We ran DFT-r2SCAN on ordered W0.5Mo0.5Te2 (No. 187) and found that its theoretical widest gap in the density of states around E_F is 0.856 eV and its theoretical highest occupied to lowest unoccupied eigenvalue gap is 0.856 eV.
When a Zr-for-Ta substitution (ZrTa) (3-fold site) in AlTa3C2 MAX phase (x_Zr = 5.56%) is calculated with DFT-r2SCAN, the density of states N(E) averaged over approximately E_F ± 0.4 eV is 0.217 states/eV per atom.
We ran r2SCAN+D3(BJ)-ATM on CdZn2Mg3S3Se3 (No. 157) and found that its bulk modulus K is 61 GPa.
We ran DFT-r2SCAN on Co2ZrSi2 (Fmmm) and found that its density of states N(E) averaged over approximately E_F ± 0.4 eV is 0.480 states/eV per atom.
We ran DFT-PBE on the beta-gallium(III) selenide(010) surface (17.5 Å thin film) and found that its ionization potential is 5.34 eV.
When a neutral Cl-on-As antisite defect (ClAs) in Ca2AsCl (No. 156) (biaxially strained by +1.5% in the (0001) plane (ordered-cell indices), supercell of 36 atoms, chemical potentials of the pure elements) is calculated with DFT-PBE (remark: doubtful: it includes the strain energy of another functional's geometry), the E_f is 0.36 eV.
We ran DFT (LDA) on Ca substituting for Li in NaLiC2 (Imm2) (1 in 8) (remark: doubtful: it includes the strain energy of another functional's geometry) and found that its energy of substitution is 0.26 eV.
When the PtCoSi2(001) surface (No. 4) (4.8 Å thin film) is calculated with DFT-PBEsol, the theoretical band gap E_g is 0.00 eV.